First-principles data

| compound | method | d_min(F–Mo), adsorbate F to surface Mo [Å] | d_max(C-H) within the adsorbate [Å] | C–F bond length in the adsorbate [Å] |
|---|---|---|---|---|
| CH3F/Mo(110) adsorption system | rev-vdW-DF2 | 2.42 | 1.10 | 1.43 |